Computed values

* Y diffusion in bulk fcc Ir: PBEsol (remark: the same calculation in r2SCAN missed its lab check) energy barrier for migration of the pair formed by Y on an Ir site and an Ir vacancy 2.62 eV